Re6IrCo (space group P4/mmm) by DFT (r2SCAN) => density 20.18 g/cm³, mean distance to the nearest neighbour 2.663 Å, lattice constant a 5.428 Å, lattice constant c 3.820 Å, mean distance from the Re site to its 12 nearest neighbours 2.710 Å
CoPd5 (space group R32), (0001) biaxial strain, ε = -3% by DFT-LDA => net moment 0.6 μB per atom
TaRuNi4 (space group F-43m) by DFT (PBEsol) => net moment 0.2 μB per atom
LaHAt2 (space group R3m), keeping the LaFAt2 lattice by HSE06+D3 => elastic constant C33 11.32 GPa, elastic constant C44 2.52 GPa, Poisson's ratio (Hill average) 0.233
C2N2Te3 (space group Pnma) by MN15-L => calculated smallest direct gap 1.945 eV
VCu3 (space group Pm-3m) by DFT (PBEsol) => bulk modulus 154 GPa
Cr2Ni21B6 (space group Fm-3m) by DFT (PBE) => volume 10 Å³ per atom
Sc2CrAu9 (space group P4/mmm) by DFT (r2SCAN) => energy of formation -0.4 eV per atom